DFT results

β-Cu2V2O7 in C2/c
functional: DFT (r2SCAN)
isochoric specific heat at 298 K: 0.594 J/(g K)

Li₃Ni₂SbO₆ in C2/m, No. 12
functional: r²SCAN+U
isochoric specific heat at 298 K: 0.648 J/(g K)

ordered Hg₀.₅Zn₀.₅O in Pna2₁, No. 33
functional: DFT (r2SCAN)
isochoric specific heat at 298 K: 0.278 J/(g K)

CaHAsO₄·2H₂O in Cc, No. 9
functional: r²SCAN+rVV10
isochoric specific heat at 298 K: 0.845 J/(g K)

Sr₂Cu₂ZnO₂S₂ in I4/mmm, No. 139
functional: DFT (r2SCAN)
isochoric specific heat at 298 K: 0.440 J/(g K)

Cu(BF4)2 in C2/m
functional: r²SCAN+rVV10
isochoric specific heat at 298 K: 0.796 J/(g K)

Ca₃(BO₃)P in P6₃/mmc, No. 194
functional: DFT (r2SCAN)
isochoric specific heat at 298 K: 0.718 J/(g K)

Ba₂Zn(BO₃)₂ in R3̄m, No. 166
functional: DFT (r2SCAN)
isochoric specific heat at 298 K: 0.422 J/(g K)